1. neutral OV center in 3C-SiC with three side Ge atoms under (−2, −2, 0)% strain: r2SCAN with broken-symmetry determinants E_singlet − E_triplet 0.23 eV
2. NV⁻ in 3C-SiC (2 side C, ε = (+2, +0.6, 0)%): r2SCAN energies of spin-polarised determinants E_singlet − E_triplet 0.035 eV